a-SiO2 with an OH site density of 4.1 sites/nm², reaction O-H* + MoF6 → O-MoF5* + HF at a full inhibitor layer of ethanol (bound by EtOH + OH* → C2H5O* + H2O; 3.4 per nm²), less one molecule per cell,, 1.45 nm² supercell, gas pressure 10 Pa
functional: transition-state theory on r2SCAN+rVV10
remark: not checked against measurements; one patch of a glass that a learned potential made; the slab has a lower form; with estimated vibrations
log10 of the net rate per site in s⁻¹, ignoring competing reactions (250 °C): -2.6
log10 of the net rate per site in s⁻¹, ignoring competing reactions (400 °C): -2.2
log10 of the net rate per site in s⁻¹, ignoring competing reactions (550 °C): -2.0